SOGGA11 run on CsIrSe2 in P63/mmc finished: hole eff. mass (directional harmonic avg.) = 0.815 m_e, VRH shear modulus G = 27.89 GPa, Hill Young's modulus EH = 68.55 GPa, C11 = 118.6 GPa, C12 = 34.05 GPa
TM run on fcc Al, under +1.12% shear between [001] and [110] finished: calculated energy gap = 0.0 eV; vs experiment: unstrained Al (Fm-3m): band gap = 0 eV (a metal, no gap)
SevenNet-0 (machine-learned potential) run on PdNiAuIn in Pmmm, -1% biaxial strain in the (001) plane (remark: doubtful: it relaxed to a cell whose proportions differ from the given one's by over 8%) finished: energy relative to the unstrained structure = 1.450 meV atom⁻¹, average in-plane stress (tensile positive) = -1.492 GPa
PBEsol run on Al3Ga2Ta in P-4m2, no. 115 (remark: without LO-TO splitting) finished: top zone-centre optical mode = 325 1/cm
LDA run on Ag5Ni in Cmmm, no. 65, biaxial ε∥ = -0.75%, (001) plane finished: average DOS within approximately ±0.2 eV of the Fermi level = 0.402 states/eV per atom
HISS+SOC run on HfAg2Rb2S4 in C222, no. 21 finished: min. optical phonon freq. at Γ (imag. as negative) = 14.96 1/cm
B3LYP run on TiHf2GeC4 in P3m1, no. 156, lattice parameters set to Hf2TiSiC4 values finished: calculated energy gap = 2.2 eV
BEEF-vdW run on InNb4B2P in P-6m2, no. 187 finished: formation enthalpy = -0.6 eV per atom
vdW-DF2 run on ZnK2Te2 in Ibam, no. 72 finished: volume per atom = 39 Å³ per atom
SevenNet-0 (machine-learned potential) run on Pb2ClF5 in I4mm, no. 107 finished: formation enthalpy = -1.9 eV per atom
optB86b-vdW run on LaBr3 in Cmcm, no. 63 finished: formation enthalpy = -2.4 eV per atom; vs experiment: LaBr3 (P63/m): formation enthalpy = -907.2 kJ/mol, or -2.351 eV/atom
LDA run on Sn3CuO4 in Pmm2, no. 25 finished: average DOS within approximately ±0.2 eV of the Fermi level = 0.233 states/eV per atom
r2SCAN run on ordered CaSi1.5Ge0.5O5 in P-1, no. 2 finished: volume per atom = 10 Å³ per atom
HSE06 run on GaCuW4 in I422, no. 97 finished: bulk modulus B0 = 268 GPa
HISS run on ordered FrNaTe0.75Se0.25 in I4mm, no. 107 finished: calculated Eg (direct) = 2.814 eV
rev-vdW-DF2 run on HgSiPH in P3m1 finished: me* = 0.23 m_e